Simulation summary

CdO4SiZn [Imma] by DFT-PBE => theoretical band gap 1.70 eV
Ge2S5Sb2 [Cm] by DFT-r2SCAN => theoretical band gap 0.52 eV